amorphous InGaZnO4, O atom (neighbours Zn at 1.86 Å (which has 4 O), Ga at 2.03 Å (6 O), Zn at 2.11 Å (5 O), In at 2.24 Å (6 O)), defect-free, quenched sample 7, 1 eV broadening, energy scale calibrated to ZnO's measured peak by r2SCAN with a full core hole (remark: such values missed their lab check; a learned potential made the glass) => photon energy at which the O K-edge absorption cross section first reaches 0.25 Mb 532.26 eV, O K-edge XAS centroid (528–548 eV) 538.55 eV, O K-edge XANES peak energy (peak 1 of 2) 534.9 eV, energy of the 2nd of 2 peaks in the O K-edge XANES 537.6 eV